- AlGaIn₂O₆ [Cm], neutral Al_In (4-fold site), 30-atom host supercell, chemical potentials taken from the elemental phases: DFT (PBE) (remark: doubtful) formation energy -4.39 eV
- HfZrCu2Si4 [P4mm], neutral N interstitial, 32-atom cell, from the pure elements: DFT (PBE) formation energy 0.39 eV
- WMo3Te8 [Pmm2], neutral Te vacancy (site 3 of 4), 24-atom cell, from the pure elements: LAK (remark: doubtful: it includes the strain energy of another functional's geometry) formation energy 2.44 eV
- Sn3Si7 [Cm], neutral Sn vacancy (site 3 of 3), 30-atom cell, Sn-rich: DFT (PBEsol) (remark: doubtful) formation energy 2.38 eV